Calculated properties

Formula  Space group  Case  Functional  Remark  Substitution energy [eV]
β-GaSe  P63/mmc  Si substituting for Ga, under -0.8% of biaxial strain in the (0001) plane, 1 in 16  PBE+D3  doubtful: it includes the strain energy of another functional's geometry  1.6
triclinic Hf2CN  P-1, triclinic  Cl-for-C substitution (Cl_C), on 1 of 8 sublattice sites  r2SCAN+SOC  doubtful: it includes the strain energy of another functional's geometry  2.9
rock-salt InN  -  Hf-for-In substitution (Hf_In), on 1 of 16 sublattice sites  PBE  doubtful: it includes the strain energy of another functional's geometry  -4.0
Ta2O5  Cmmm  H substituting for O (site 1 of 3), 1 in 20  PBE  doubtful: it includes the strain energy of another functional's geometry  4.3